1. Ni2CoY3 (space group P4/mmm): MACE-MPA-0 (machine-learned potential) mean atomic volume 19.4 Å³ per atom